amorphous 4:1:1 indium-gallium-zinc oxide, O atom (bonded to 3 In and 1 Zn; 2.57 Å from the defect) at interstitial H (charge -1; as H on metal; nearest metals In at 1.8 Å, In at 2.0 Å, In at 2.9 Å, In at 3.0 Å and Ga at 3.0 Å)
functional: LAK on r2SCAN geometries
remark: such values missed their lab check; a learned potential made the glass; usually not the lowest form at this charge
oxygen-17 quadrupolar coupling C_Q: 2.65 MHz

amorphous InGaZnO₄ (a-InGaZnO₄), O atom (bonded to 1 In and 2 Zn; 1.57 Å from the defect) at interstitial H (charge +1; as a hydroxyl; nearest metals Zn at 2.3 Å, Zn at 2.3 Å, Zn at 2.6 Å, Zn at 2.6 Å and In at 2.8 Å)
functional: HSE06 on r2SCAN geometries
remark: such values missed their lab check; a learned potential made the glass
oxygen-17 quadrupolar coupling C_Q: 4.54 MHz

amorphous 2:1:2 indium-gallium-zinc oxide, O atom (bonded to 1 In and 3 Ga; 2.80 Å from the defect) at an O vacancy holding one H (charge -1; as H on metal; the missing O was bonded to 1 In, 1 Ga and 1 Zn; nearest metals Ga at 1.9 Å, Zn at 1.9 Å, In at 2.2 Å, In at 3.5 Å and Ga at 3.5 Å)
functional: DFT-r2SCAN
remark: such values missed their lab check; a learned potential made the glass; it may ionize in a larger cell; metals trap two of the electrons, and in HSE06 such forms are almost never as stable as charge +1
oxygen-17 quadrupolar coupling C_Q: 1.75 MHz
η_Q: 0.83

amorphous Ga-Zn-O with Ga:Zn = 1:5, O atom (bonded to 1 Ga and 2 Zn at 1.83 to 1.92 Å), defect-free, melt-quenched sample 2
functional: HSE06 on r2SCAN geometries
remark: such values missed their lab check; a learned potential made the glass
oxygen-17 quadrupolar coupling C_Q: 4.93 MHz

amorphous In-Ga oxide (In:Ga = 1:1), O atom (bonded to 4 In at 2.09 to 2.27 Å), defect-free, quenched sample 4
functional: HSE06 on r2SCAN geometries
remark: such values missed their lab check; a learned potential made the glass
oxygen-17 quadrupolar coupling C_Q: -2.33 MHz

amorphous Ga-Zn-O with Ga:Zn = 1:1, O atom (bonded to 4 Zn at 1.96 to 2.09 Å), defect-free, melt-quenched sample 2
functional: DFT-r2SCAN
remark: such values missed their lab check; a learned potential made the glass
oxygen-17 quadrupolar coupling C_Q: 0.96 MHz
η_Q: 0.88

amorphous 2:1:1 indium-gallium-zinc oxide, O atom (bonded to 2 In and 2 Ga; 3.01 Å from the defect) at an O vacancy (charge 0; the missing O was bonded to 2 In and 2 Zn; nearest metals In at 1.3 Å, In at 1.8 Å, Zn at 2.3 Å, Zn at 2.7 Å and Ga at 3.5 Å)
functional: LAK on r2SCAN geometries
remark: such values missed their lab check; a learned potential made the glass; includes a lasting rearrangement of the glass; the sign means little, as η is near 1
oxygen-17 quadrupolar coupling C_Q: 2.21 MHz

amorphous 1:1:2 indium-gallium-zinc oxide, O atom (bonded to 1 In, 1 Ga and 2 Zn; 3.83 Å from the defect) at interstitial H (charge +1; as a hydroxyl; nearest metals Ga at 2.3 Å, Zn at 2.4 Å, Ga at 2.7 Å, Zn at 2.9 Å and Ga at 3.6 Å)
functional: HSE06 on r2SCAN geometries
remark: such values missed their lab check; a learned potential made the glass; the sign means little, as η is near 1
oxygen-17 quadrupolar coupling C_Q: -1.89 MHz

amorphous 3:1:2 indium-gallium-zinc oxide, O atom (bonded to 2 In and 1 Ga; 3.96 Å from the defect) at an O vacancy holding one H (charge +1; as H on metal; the missing O was bonded to 2 In and 1 Ga; nearest metals Ga at 1.8 Å, In at 2.2 Å, In at 2.4 Å, Ga at 3.4 Å and Zn at 3.5 Å)
functional: HSE06 on r2SCAN geometries
remark: such values missed their lab check; a learned potential made the glass; the sign means little, as η is near 1
oxygen-17 quadrupolar coupling C_Q: -5.53 MHz

amorphous 3:1:1 indium-gallium-zinc oxide, O atom (bonded to 4 In; 3.08 Å from the defect) at an O vacancy (charge 0; the missing O was bonded to 1 In and 2 Ga; nearest metals Ga at 1.6 Å, In at 1.7 Å, Ga at 2.4 Å, Zn at 2.6 Å and In at 3.4 Å)
functional: DFT-r2SCAN
remark: such values missed their lab check; a learned potential made the glass
oxygen-17 quadrupolar coupling C_Q: 2.05 MHz
η_Q: 0.67

amorphous In₂O₃ (a-In₂O₃), O atom (bonded to 4 In; 3.79 Å from the defect) at an O vacancy holding one H (charge +1; as H on metal; the missing O was bonded to 4 In; nearest metals In at 1.8 Å, In at 2.6 Å, In at 2.6 Å, In at 3.6 Å and In at 3.6 Å)
functional: DFT-r2SCAN
remark: such values missed their lab check; a learned potential made the glass; includes a lasting rearrangement of the glass
oxygen-17 quadrupolar coupling C_Q: 1.82 MHz
η_Q: 0.43

amorphous In-Ga-Zn oxide (In:Ga:Zn = 1:3:2), O atom (bonded to 2 Ga and 1 Zn; 3.33 Å from the defect) at an O vacancy holding one H (charge +1; as H on metal; the missing O was bonded to 2 In and 1 Ga; nearest metals Ga at 1.8 Å, In at 2.1 Å, In at 2.2 Å, Ga at 3.1 Å and Ga at 3.2 Å)
functional: LAK on r2SCAN geometries
remark: such values missed their lab check; a learned potential made the glass
oxygen-17 quadrupolar coupling C_Q: -3.94 MHz

amorphous In-Ga-Zn oxide (In:Ga:Zn = 4:2:3), O atom (bonded to 1 Ga and 2 Zn; 3.41 Å from the defect) at an O vacancy holding two H (charge +2; as one H on metal and a hydroxyl; the missing O was bonded to 3 In; nearest metals In at 2.1 Å, In at 2.5 Å, Zn at 2.8 Å, In at 2.9 Å and Zn at 3.4 Å)
functional: DFT-r2SCAN
remark: such values missed their lab check; a learned potential made the glass
oxygen-17 quadrupolar coupling C_Q: 4.35 MHz
η_Q: 0.88

amorphous Ga-Zn-O with Ga:Zn = 1:2, O atom (bonded to 1 Ga and 3 Zn; 2.93 Å from the defect) at interstitial H (charge -1; as a hydroxyl; nearest metals Zn at 2.4 Å, Ga at 2.5 Å, Zn at 2.5 Å, Zn at 2.5 Å and Ga at 3.0 Å)
functional: LAK on r2SCAN geometries
remark: such values missed their lab check; a learned potential made the glass; metals trap two of the electrons, and in HSE06 such forms are almost never as stable as charge +1
oxygen-17 quadrupolar coupling C_Q: 2.12 MHz